Computed values

PBEsol gives a neutral Cl vacancy (VCl) in beta-Cl₂Mg in P3̄m1, #164 ((0001) biaxial strain ε = +1%, 27-atom cell, Mg-rich limit) (remark: doubtful: it includes the strain energy of another functional's geometry) a ΔEf of 1.7 eV.